Computed values

Calculations on substitutional P on an Si site at the coincidence interface between tetragonal MoSi2(110) and Ti(0001) (most stable site, one solute atom per 0.71 nm², matched at 4:9 surface cells, rotated by 0.1°, Ti strained by 2.8% and 2.5%) with r2SCAN (remark: an idealized interface, with no sites tried inside the Ti; a lower structure may exist; a lower, rearranged form isn't counted) yield a d_min(P-Ti) at the P solute of 2.35 angstrom, a d_min(P-Mo) at the P solute of 2.39 angstrom, a d_min(P-Si) at the P solute of 2.46 angstrom and a Voronoi polyhedral volume of the P solute atom of 12.6 Å^3.